W4S7Se in P3m1 was studied in SevenNet-l3i5+D3(BJ) (machine-learned potential), where its volume equals 17.7 Å³ per atom.
rutile HfO2 in P4_2/mnm, tetragonal was studied in DFT (PBE), where its m_e* equals 0.77 m_e.